Computed values

Calculations on CoZrHf<sub>3</sub> [No. 65] with r2SCAN yield an electrons per atom (filled shells, Hf 5d) of 3.1, a band centre from the Fermi level (filled shells, Hf 5d) of -1.94 eV, an electrons per atom (filled shells, Zr 4d) of 3.1, a band centre from the Fermi level (filled shells, Zr 4d) of -1.43 eV, an electrons per atom (filled shells, Co 3d) of 7.9 and a band centre from the Fermi level (filled shells, Co 3d) of -2.17 eV.
Calculations on Ni7Pt3 [Pmm2] with r2SCAN yield a nearest neighbours (Ni–Ni) of 2.39 Å and a nearest neighbours (Ni–Pt) of 2.57 Å.
Calculations on Tl2AgAlF6 [Fm-3m] with r2SCAN with spin–orbit coupling yield a valence spin splitting of 0.00 meV, a valence spin splitting coefficient α of 0.00 eV Å, a conduction spin splitting of 0.00 meV and a conduction spin splitting coefficient α of 0.00 eV Å.
With r2SCAN, we obtain for Sc4HfAl3 [P4/mmm] a resistivity times mean free path along worst axis of 53.7 ×10⁻¹⁶ Ω m².
Calculations on LaPt<sub>2</sub>B<sub>2</sub>C (lanthanum platinum borocarbide) [No. 139] with r2SCAN yield a states at the Fermi level of 0.34 per eV per atom.
Calculations on ZnYF<sub>5</sub> [No. 15] with r2SCAN yield an electrons per atom (filled shells, Y 4d) of 0.9, a band centre from the valence band top (filled shells, Y 4d) of -3.20 eV, an electrons per atom (filled shells, Zn 3d) of 10, a band centre from the valence band top (filled shells, Zn 3d) of -2.83 eV, an electrons per atom (filled shells, F 2p) of 5.7 and a band centre from the valence band top (filled shells, F 2p) of -2.64 eV.
Calculations on Ga<sub>3</sub>IrLa<sub>3</sub>Ge<sub>2</sub> [No. 189] with r2SCAN yield an electrons per atom (filled shells, Ga 4s) of 1.1, a band centre from the Fermi level (filled shells, Ga 4s) of -6.66 eV, an electrons per atom (filled shells, Ga 4p) of 2.0, a band centre from the Fermi level (filled shells, Ga 4p) of -3.24 eV, an electrons per atom (filled shells, Ge 4s) of 1.3 and a band centre from the Fermi level (filled shells, Ge 4s) of -8.37 eV.
Calculations on Al<sub>2</sub>Au<sub>4</sub>Ag<sub>5</sub> [No. 10] with r2SCAN yield a theoretical band gap with spin-orbit coupling of 0.00 eV.
Calculations on NiZnTe [No. 160] with r2SCAN+rVV10 yield a permittivity at 633 nm (ε1) of 0.42 and a permittivity at 633 nm (ε2) of 13.
With r2SCAN, we obtain for Hf2RhAl3 [R-3m] an interband ε2 (3 eV) of 9.9 and an interband ε2 (5 eV) of 9.9.
Calculations on GaZnIr<sub>2</sub>Sr<sub>2</sub> [No. 72] with r2SCAN yield a unscreened plasma energy of free electrons of 3.35 eV, a least unscreened plasma energy over polarisations of 1.49 eV, a lowest plasmon of 5.96 eV, a plasmonic quality −ε1/ε2 at 633 nm of 0.07, a sunlight absorbed by an opaque piece of 42 % and a daylight through a 10 nm film of 24 %.
Calculations on Au<sub>6</sub>Pd<sub>6</sub>Y [No. 71] with r2SCAN yield a states at Fermi level with spin-orbit coupling of 0.45 per eV per atom.